Calculated properties

1. monoclinic Sc₅SiSe₅ in Cm: r2SCAN ΔHf -1.71 eV per atom
2. CaCdSe2 in P-4m2: r2SCAN+rVV10 ΔHf -1.33 eV per atom
3. orthorhombic CoTaP in Pnma: r2SCAN ΔHf -0.80 eV per atom
4. tetragonal MgTh in P4/nmm: PBEsol ΔHf 0.05 eV per atom
5. cubic HfB: r2SCAN ΔHf -0.47 eV per atom; vs experiment: HfB (phase not stated): formation enthalpy = -47 kcal/mol (298 K)
6. monoclinic NdS₂ in P2₁/c: r2SCAN+rVV10 ΔHf -2.08 eV per atom; vs experiment: NdS2 (phase not stated): formation enthalpy = -138.8 kcal/mol (298 K)
7. triclinic TiNa₄O₄ in P1̄: r2SCAN ΔHf -2.31 eV per atom
8. tetragonal Ba₃SiO₅ in I4/mcm: r2SCAN0 ΔHf -3.19 eV per atom
9. L12 InZr₃: r2SCAN+rVV10 ΔHf -0.31 eV per atom
10. Hg2Ir2O7 in Fd-3m: r2SCAN ΔHf -0.71 eV per atom
11. β-In₂CdSe₄ in I4̄: HSE06+D3 ΔHf -0.67 eV per atom
12. hexagonal AlTi₆Si in P6̄m2: r2SCAN ΔHf -0.38 eV per atom